Simulation summary

## alpha-Al2O3 [R-3c], F on O's site next to Zr on Al's site, charge +1, spin 1/2, about C1 symmetry, nucleus: Zr with 5 O at 1.99 to 2.16 Å and 1 F at 2.12 Å, part of the defect and with the most spin
DFT-HSE06 results
remark: hardly checked against measurements for such a metal; much of the isotropic part may be the PAW potential's error; the isotropic part is numerically unsure by about 3 MHz; the orbital term is left out, and may be large; the isotropic part lacks core polarization
isotropic ⁹¹Zr hyperfine coupling a: 135 MHz